Computed values

Task: estimate the r2SCAN ΔSCF on r2SCAN+rVV10 geometries result for a surface O atom (bonded to 2 Si; 4.9 Å below the surface's top heavy atom; one of 17 alike) of amorphous SiO2 with 2.1 OSiMe3 and 2.1 OH per nm² (remark: its lab check passed, but had no case like this; one small patch, and a learned potential made the glass; the surface is metastable, as it has a lower form).
Answer: vacuum-referenced O 1s core-level binding energy calibrated against one experimental peak 537.47 eV, O 1s BE shift from the substrate signal -0.11 eV, initial-state O 1s chemical shift referenced to the substrate signal -0.18 eV and relaxation contribution to the O 1s chemical shift with respect to the substrate peak 0.07 eV

Task: estimate the r2SCAN ΔSCF on r2SCAN+rVV10 geometries result for a surface O atom (bonded to 3 Al; accepting an H bond from O; 2.9 Å below the adsorbate-free surface's top heavy atom) beside intact adsorbed TiI4 on a-Al2O3 with OH coverage of 7.2 nm⁻² (adsorbate coverage of 0.90 per nm²) (remark: its lab check passed, but had no case like this; one small patch, and a learned potential made the glass; the surface is metastable, as it has a lower form; partly dissociated, with a bond stretched by over 18%; a bond of the surface opens).
Answer: O 1s XPS peak position on a binding-energy scale zeroed at the adsorbate-free surface's vacuum level and calibrated with one measured line 535.95 eV, O 1s BE shift from the substrate signal -0.08 eV, initial-state O 1s chemical shift referenced to the substrate signal -0.04 eV and relaxation contribution to the O 1s chemical shift with respect to the substrate peak -0.04 eV

Task: estimate the r2SCAN ΔSCF on r2SCAN+rVV10 geometries result for a surface O atom (bonded to 2 Hf; level with the adsorbate-free surface's top heavy atom) beside intact adsorbed pyridine on bare monoclinic HfO2(001) (coverage 0.95 per nm²) (remark: its lab check passed, but had no case like this; the surface is metastable, as it has a lower form; a bond of the surface opens).
Answer: O 1s XPS peak position on a binding-energy scale zeroed at the adsorbate-free surface's vacuum level and calibrated with one measured line 534.92 eV, O 1s BE shift from the substrate signal -1.13 eV, initial-state O 1s chemical shift referenced to the substrate signal -1.15 eV and relaxation contribution to the O 1s chemical shift with respect to the substrate peak 0.02 eV

Q: What does HSE06 ΔSCF on r2SCAN+rVV10 geometries give for a surface O atom (bonded to Zn and Ga, and to Si of the adsorbate; 0.5 Å below the adsorbate-free surface's top heavy atom) beside reacted Si2Cl6 (split into Cl5Si2 (on O) and Cl (on Ga)) on a-InGaZnO4 with OH coverage of 6.9 nm⁻² (adsorbate coverage of 0.86 per nm²) (remark: its lab check passed, but had no case like this; one small patch, and a learned potential made the glass; the surface is metastable, as it has a lower form; other products may be lower)?
A: The O 1s XPS peak position on a binding-energy scale zeroed at the adsorbate-free surface's vacuum level and calibrated with one measured line is 536.45 eV and the O 1s BE shift from the substrate signal is 1.91 eV.